Calculated properties

optB88-vdW//rev-vdW-DF2 run on SiH₃SiH₂SiH₂ on the Si-terminated CoSi₂(111) surface bearing 1.3 N,N′-diisopropylacetamidinate ligands per nm², 1.49 nm² cell, iPr-amd: N,N'-diisopropylacetamidinate (remark: the same calculation in rev-vdW-DF2 missed its lab check on clean surfaces; a pose with a barely broken bond is lower; an adsorbed state may be short-lived; the clean surface was searched harder than the layer; the clean surface's cell may differ in width) finished: adsorption energy relative to that on the clean surface (positive = destabilized) = 0.17 eV
LAK on r2SCAN geometries run on non-crystalline In-Ga oxide of metal composition In:Ga = 2:1, In atom (bonded to 6 O; 3.32 Å from the defect) at interstitial H (charge -1; as H on metal; nearest metals Ga at 1.8 Å, In at 1.9 Å, Ga at 2.5 Å, Ga at 2.9 Å and Ga at 3.1 Å) (remark: such values missed their lab check, which had only other elements; a learned potential made the glass; usually not the lowest form at this charge) finished: C_Q (e²qQ/h) of ¹¹⁵In = -272 MHz
DD-r2SCAN run on α-Al2O3 [R-3c], Pb on Al's site, in its lowest form at each charge (remark: the supercell may bias an open shell's anisotropy; not checked against measurements) finished: formation energy sensitivity to equibiaxial tensile strain in the (001) plane for the defect with charge 0, ∂E_form/∂ε = -507 meV/%, dE_f/dε (uniaxial stress ∥ [100], tensile ε > 0, q = 0) = -179 meV/%
DFT-r2SCAN run on amorphous In-Ga-Zn oxide (In:Ga:Zn = 5:1:3), O atom (bonded to 2 In and 1 Zn; 2.96 Å from the defect) at an O vacancy holding one H (charge -1; as H on metal; the missing O was bonded to 2 In and 2 Zn; nearest metals In at 1.6 Å, In at 2.0 Å, Zn at 2.1 Å, Zn at 3.2 Å and Zn at 3.5 Å) (remark: not checked against measurements; a learned potential made the glass; metals trap two of the electrons, and in HSE06 such forms are almost never as stable as charge +1; without the cell's charged background, about 0.2 eV higher per unit of positive charge; with the core hole its sign may differ) finished: O 1s BE shift (initial state only) vs. mean O BE of the defect-free film = 0.01 eV, defect-induced initial-state shift in the O 1s binding energy of the same atom = 0.04 eV
HSE06-D3(BJ)//r2SCAN+rVV10 run on otherwise clean AlAs(110), reaction PHC(CH3)3* → PH* + H* + CH2C(CH3)2(g) (β-hydride elimination; the group's β H atom goes to a surface As atom that is bonded to its site) at two bonded surface atoms (Al-PHC(CH3)3 and As-H), 1.36 nm² cell (remark: not checked against measurements; a lower path may exist; its electronic state is in doubt) finished: activation energy = 3.15 eV, reverse reaction barrier relative to the adsorbed product state = 0.79 eV
LC-ωPBE-D3(BJ)/SMD//B3LYP-D4 run on reaction of HF with Hf(OH)₃–OHf(OH)₃ (model compound for HfO₂) that cleaves the Hf–O linkage in aqueous solution, with 2 extra explicit water molecules and 1 M etchant, route where the new group first attaches to the metal (remark: this method missed its lab check; the metal has fewer neighbors than in many solids, so may react far more easily than its film; the metal may hold too few waters; ωB97M-V's barriers on metals are below measured ones; forms with a further bridge, which can be much lower, were left out) finished: ΔG‡ at 25 °C (maximum rise in G from the reactants or any prior minimum) = 51.4 kJ/mol, lg(k/s⁻¹) per bond from Eyring theory at 25 °C and c(etchant) = 1 mol/L = 3.8
r2SCAN+rVV10 run on single adatom of Cu on Al(111) with one quarter of its top-layer sites taken by Zn (remark: this method missed its lab check on metal adatoms; the added element's arrangement is assumed) finished: E_ads (vs. isolated atom, negative = bound) = -3.102 eV
r2SCAN+rVV10 run on planar-constrained hexagonal h-AlN with 8.33% of the cations replaced by Ca and 8.33% by Zr, Al₄₀Ca₄Zr₄N₄₈ SQS supercell, one configuration, coherent with wurtzite (0001) at -3% biaxial strain finished: mean Bader charge on Al atoms = 2.50 e, mean Bader charge on Ca atoms = 1.38 e, mean Bader charge on Zr atoms = 2.31 e, mean Bader charge on N atoms = -2.39 e
r2SCAN+rVV10//rev-vdW-DF2 run on Al(CH₃)₂Cl(ads) → Al(CH₃)₂(ads) + Cl(ads) on Al₃Ti(110) (Al termination, F precoverage 15.0 nm⁻²), in-plane cell area 1.4 nm² (remark: the same calculation in rev-vdW-DF2 missed its lab check on clean surfaces' barriers; the layer has a lower arrangement that the search missed; the surface itself rearranges; the layer rearranges into a higher form than its reference, and a lower one may exist; may include a further rebuilding of the surface; only an estimate, as no saddle converged; it binds differently on the clean surface; the clean surface's value is doubtful) finished: ΔΔE_TS (covered − clean, each vs. gas phase) = 0.05 eV
r2SCAN molecular dynamics run on hafnia (HfO₂), O knock-on, baddeleyite structure, monoclinic angle β = 99°, a < b < c, 0 K, cell size 192 atoms, knock-on atom 3-coordinated by hafnium, initial kinetic energy 27.1 eV, directed about 3° from [100] and 34° from one of its outward bond vectors, recoil axis offset 1.1 Å from the oxygen atom 2.8 Å ahead, single simulation finished: recoil atom kinetic energy after 2.49 fs = 24.97 eV, recoil atom kinetic energy after 3.74 fs = 21.99 eV, recoil atom kinetic energy after 5.69 fs = 16.45 eV, recoil atom kinetic energy after 8.66 fs = 15.48 eV, recoil atom kinetic energy after 12.74 fs = 15.21 eV, recoil atom kinetic energy after 18.56 fs = 13.14 eV
ωB97X-D3(BJ) run on gas-phase reaction Ta(CH₃)(NH₂)₂Cl₂ + NH₃ → Ta(NH₂)₃Cl₂ + CH₄ finished: internuclear separation of the reacting Ta–C bond in the first reactant = 2.15 angstrom, Mayer bond order of the reacting Ta-C bond in the first reactant = 1.08, q_Hirshfeld(Ta) in the first reactant = 0.70 e, H–N bond length (reacting bond, second reactant) = 1.01 angstrom, Mayer bond order (MBO) of the reactive H–N bond in the second reactant = 1.00
PBEsol on HSE06 geometries run on sinoite (disilicon dinitride oxide), Mn on the Si site (Mn_Si), charge 0, spin 3/2, about C1 symmetry, nucleus: O with 1 Si at 1.62 Å and 1 Mn at 1.77 Å, 1.77 Å from the atom with the most spin finished: isotropic hyperfine interaction with the oxygen-17 nucleus = -3.21 MHz, electron–nuclear dipolar coupling constant T for ¹⁷O (A∥ = A_iso + 2T) = -4.33 MHz, nuclear quadrupole coupling constant of ¹⁷O = -3.37 MHz, spin-up minus spin-down electron count in the atom's Voronoi cell = 0.106 electrons
r2SCAN with half a core hole run on non-crystalline In-Zn oxide of metal composition In:Zn = 1:2, O atom (neighbours Zn at 1.90 Å (which has 4 O), Zn at 2.07 Å (4 O), In at 2.24 Å (5 O), In at 2.26 Å (6 O)), defect-free, melt-quenched sample 4, broadened by 1 eV, energy scale aligned to the experimental peak of ZnO (remark: such values missed their lab check; a learned potential made the glass) finished: O K-edge absorption threshold (taken at a cross-section of 0.25 Mb) = 531.42 eV, O K-edge XAS centroid (528–548 eV) = 538.43 eV, O K-edge XAS peak position (1st of 3 peaks) = 533.3 eV, position of the 2nd of 3 oxygen K-edge absorption peaks = 537.4 eV, position of the 3rd of 3 oxygen K-edge X-ray absorption peaks = 545.1 eV
DD-RSH-CAM run on B-niobium(V) oxide [C2/c], Sc on the Nb site (Sc_Nb) finished: classical CC-diagram barrier to nonradiative electron trapping by a defect of charge -1 = 0.16 eV, PL band maximum ħω_max for radiative capture of a CBM electron in charge state -1 = 1.06 eV
r2SCAN+rVV10 run on (101)-oriented alpha-cristobalite SiO₂ with a silanol number of 4.9 OH/nm2 (all single silanols), reaction O-Y(MeCp)2* + H2O → O-Y(MeCp)(OH)* + MeCpH (co-reactant's ligand exchange; following O-H* + Y(MeCp)3 → O-Y(MeCp)2* + MeCpH; the grafted Y is bonded to one O and one OH of the surface), in-plane supercell area of 1.63 nm² (remark: includes a rearrangement of the surface) finished: ZPE correction to E_ads (before reaction) = 0.09 eV
r2SCAN with semicore states run on amorphous In-Zn oxide (In:Zn = 2:1), O atom (bonded to 1 In and 2 Zn at 1.91 to 2.10 Å), defect-free, quenched sample 5 (remark: such values missed their lab check; a learned potential made the glass) finished: ¹⁷O C_Q = 3.95 MHz
HSE06 on r2SCAN geometries run on titania (TiO₂) [I4₁/amd], anatase structure, uniaxial tension along [001], all other stress components relaxed (remark: the same calculation in r2SCAN missed its lab check; in r2SCAN an instability sets in before the peak) finished: tensile σ_ideal (estimated at r2SCAN ε_peak) = 18.0 GPa
PBE0-D3(BJ)/SMD//B3LYP-D4 run on aqueous cleavage of the Si-O bond of SiF3-OSO2OH (a cluster model of SiO2 in sulfuric acid) by HF, associative attack at 1 molar etchant, with 3 more water molecules included explicitly (remark: this method missed its lab check) finished: ΔG_IM relative to the sum of the isolated reactants (adduct intermediate, T = 25 °C) = -65.1 kJ/mol, G(product complex) − G(separated reactants) at 25 °C = -63.8 kJ/mol
r2SCAN+rVV10 run on Ge(100)-(2×1) with coadsorbed OH and H (one pair per dimer, all OH along one edge of the dimer row), band of the rock of CH3 bonded to C (mixed with the rock of CH2 bonded to C and N; the lower in wavenumber of 2 such; one mode per cell) at the reacting site after the step O-H* + Hf(NEtMe)4 → O-Hf(NEtMe)3* + HNEtMe, in-plane cell area of 1.3 nm² (remark: the product may have lower forms) finished: harmonic frequency = 818 1/cm, harmonic wavenumber ν̃ of the deuterated analogue (D instead of H) = 599 1/cm
PBEsol on r2SCAN geometries run on ScAl [Pm3̄m], Ge on the Sc site (Ge_Sc), Δμ_i ≤ 0 and vacancy E_f ≥ 0 as the only bounds on the rich limits, no limits from other compounds (remark: not checked against measurements) finished: solution energy of Ge under Sc-rich conditions, relative to bulk Ge = 1.28 eV, solution energy of Ge under Al-rich conditions, relative to bulk Ge = 0.34 eV
DFT-r2SCAN run on non-crystalline In-Ga oxide of metal composition In:Ga = 1:5, O atom (bonded to 3 Ga; 3.53 Å from the defect) at an O vacancy (charge +2; the missing O was bonded to 3 Ga; nearest metals Ga at 1.8 Å, Ga at 2.3 Å, Ga at 2.4 Å, Ga at 2.5 Å and In at 3.5 Å) (remark: such values missed their lab check; a learned potential made the glass) finished: ¹⁷O C_Q = 5.22 MHz, quadrupolar asymmetry parameter η_Q = 0.30
LAK ΔSCF on r2SCAN geometries run on non-crystalline In-Zn oxide of metal composition In:Zn = 1:5, Zn atom (with a share of the trapped electrons; neighbours O at 1.95 and 1.95 Å; nearest metal In at 2.60 Å; 4.07 Å from the defect) at interstitial H (charge -1; as a hydroxyl; nearest metals Zn at 2.5 Å, Zn at 2.5 Å, Zn at 2.6 Å, Zn at 2.7 Å and In at 2.9 Å) (remark: not checked against measurements; a learned potential made the glass; it may ionize in a larger cell; metals trap two of the electrons, and in HSE06 such forms are almost never as stable as charge +1; includes a lasting rearrangement of the glass; without the cell's charged background, about 0.2 eV higher per unit of positive charge) finished: Zn 2p core-level binding energy shift relative to the Zn average in the defect-free film = 0.08 eV
RPBE at r2SCAN's lattice run on zinc-blende InP [F-43m], Cd on In's site next to P on In's site, charge +1, Cs symmetry, local vibrational mode: the 2nd highest of 9 found about its light atoms (remark: further local modes may be missing) finished: harmonic frequency calculated in the 64-atom host supercell with one k-point = 378 1/cm
r2SCAN+rVV10//rev-vdW-DF2 run on reaction Cu(hfac)(cod)(g) + 3/2 Al(CH3)2Cl(g) + 7/3 H2(g) → CuAl(s) + 1/2 AlCl3(g) + cod(g) + 7/3 C2H2(g) + 2 CO(g) + 4/3 CH3(g) + 6 HF(g), cod: 1,5-cyclooctadiene, hfac: hexafluoroacetylacetonate (remark: this method missed its lab check, putting depositions too far uphill) finished: electronic contribution to the reaction energy = 7.84 eV, reaction free energy at 200 °C with each gas at 1 bar = 1.43 eV, reaction free energy at 300 °C with each gas at 1 bar = 0.15 eV, reaction free energy at 400 °C with each gas at 1 bar = -1.11 eV
r2SCAN+rVV10 run on (100) surface of β-ZrF₄, ligand transfer F* + B(CH3)3 → CH3* + BF(CH3)2, which hands CH3 to a top Zr atom (originally bonded to 6 F), surface area of 1.54 nm² per cell finished: C-Zr separation at the saddle point (bond formed in the reaction) = 2.28 angstrom, B-F separation at the saddle point (bond formed in the reaction) = 1.47 angstrom, B-C separation at the saddle point (bond broken in the reaction) = 2.28 angstrom, F-Zr separation at the saddle point (bond broken in the reaction) = 2.15 angstrom, lower bound on the imaginary frequency of the transition state = 174 1/cm
PBEsol ΔSCF on HSE06 geometries run on atomistic model 3 of SiO₂ on the (001) surface of silicon, Si atom (bonded to 1 H at 1.49 Å and 3 Si at 2.31 to 2.33 Å; bonded to the added H; 2.1 Å into the Si from the interface) at a Si vacancy with added H (charge 0; spin moment 1 μB; 3.0 Å into the Si from the interface) in a stack (remark: atoms' shifts narrowly missed their lab check; one small model of the interface; the mean of any spin-split line; atoms move off their sites; the frozen core made Si's shifts 12% too large in test molecules) finished: Si 2p core-level shift (CLS) referenced to the same atom in the defect-free cell = -0.06 eV
binary-encounter-Bethe (BEB) theory on G0W0 levels//ωB97X-D3(BJ) run on gaseous C2F3Cl, name: chlorotrifluoroethylene (remark: not checked against measurements) finished: k_ion (Maxwellian electrons, k_BT = 2 eV) = 1.1e-16 m³/s, k_ion (Maxwellian electrons, k_BT = 3 eV) = 1e-15 m³/s, k_ion (Maxwellian electrons, k_BT = 5 eV) = 7.9e-15 m³/s, k_ion (Maxwellian electrons, k_BT = 10 eV) = 5e-14 m³/s
r2SCAN + Landauer transport run on N solute at the Σ = 27 (115)[11̄0] symmetrical tilt boundary in face-centred cubic Cu, at interstitial sites, 3.01 atoms nm⁻² of solute (remark: this method missed its lab check on pure metals' clean boundaries; may depend on the cell's size; may not be converged) finished: segregation-induced change in GB specific resistance = 0.259 fΩ m², resistance–area product (RA) = 0.381 fΩ m², 1 − T̄ (T̄ = mean electron transmission probability) = 30.1 %, Landauer G/A = 0.7896 ×10¹⁵ S/m²
r2SCAN+rVV10 run on polar orthorhombic (Pca21) Hf0.5Zr0.5O2 with Al on 9.38% of the cation sites and V on 9.38% of the cation sites, stress-free, one quasi-random Hf13Zr13Al3V3O64 cell, single domain, axis 1 the long one and 3 along the polarization as counted from fluorite (remark: functionals disagree widely) finished: piezoelectric tensor component e33 at fixed internal coordinates = 0.49 C m⁻², ion-relaxation contribution to e33 = -2.17 C m⁻²
DD-r2SCAN run on diamond cubic silicon, O interstitial defect adjacent to a F interstitial defect (Oᵢ–Fᵢ), total magnetization (μB): 0 for q = +1, 1 for q = 0 (remark: one charge is never the lowest (negative U); from an extrapolated curve; such barriers missed their lab check, and real ones can be far lower) finished: classical thermal barrier for electron capture from the 1D configuration-coordinate model, starting charge state +1 = 0.03 eV, Marcus barrier for electron capture in charge state +1 = 0.04 eV, Marcus hole-capture barrier, q = 0 = 0.19 eV
LAK on r2SCAN geometries run on non-crystalline In-Zn oxide of metal composition In:Zn = 5:1, In atom (bonded to 6 O; 3.63 Å from the defect) at an O vacancy holding one H (charge +1; as H on metal; the missing O was bonded to 3 In; nearest metals In at 2.1 Å, In at 2.3 Å, In at 2.4 Å, Zn at 3.1 Å and In at 3.8 Å) (remark: such values missed their lab check, which had only other elements; a learned potential made the glass) finished: C_Q (e²qQ/h) of ¹¹⁵In = 316 MHz
r2SCAN+rVV10 run on CO₂ adsorbed on the bare (110) facet of Ta, molecular adsorption, coverage 0.81 nm⁻² (remark: this method missed its lab check; at best metastable, as a reacted form is lower in r2SCAN+rVV10) finished: ΔE_ads (negative means binding) = -2.82 eV